Calculated properties

Al2GaPAs2 in P1
functional: PET-MAD-S 1.6 (machine-learned potential)
incompressibility: 70 GPa

BaSrSi4 in I-4m2, neutral Sr vacancy, 30-atom cell
functional: vdW-DF2
DOS near E_F (about ±0.4 eV): 0.373 states/eV per atom